First-principles data

compound; space group; case; theory; remark; axial hyperfine parameter b of ⁹¹Zr (defined by A∥ = a + 2b) [MHz]
HfZrO4; Pc; Fe on Hf's site, polar orthorhombic phase, Hf and Zr in alternate (001) planes, charge +1, spin 5/2, about C1 symmetry, nucleus: Zr with 7 O at 2.03 to 2.25 Å, 3.31 Å from the atom with the most spin; r2SCAN on HSE06 geometries; "hardly checked against measurements for such a metal; a lower, rearranged state exists; the isotropic part lacks core polarization; in a test radical the isotropic part was over 25% off the all-electron value"; -0.38
monoclinic ZrO2; P21/c; Y on Zr's site next to interstitial H, charge +1, spin 1/2, about C1 symmetry, nucleus: Zr with 7 O at 2.08 to 2.19 Å, 2.08 Å from the atom with the most spin; DFT-HSE06; "a lower, rearranged state exists; the isotropic part lacks core polarization"; -0.80